w-aluminum nitride by GGA-PBEsol → shear modulus (VRH average) 119.0 GPa, polycrystalline Young's modulus (Hill) 298.2 GPa, elastic tensor component C$_{11}$ 378.6 GPa, elastic tensor component C$_{12}$ 136.4 GPa, elastic tensor component C$_{13}$ 106.6 GPa [experiment: shear modulus = 126 GPa (ceramic, hot-pressed), Young's modulus = 320 GPa (ceramic), C11 = 410 GPa (wurtzite, 300 K), C12 = 149 GPa (wurtzite, 298 K), C13 = 100 GPa (wurtzite, 300 K)]
triclinic Cr$_8$K$_5$O$_{16}$ [P$\bar{1}$] by r²SCAN → magnetization M 0.72 μ_B/atom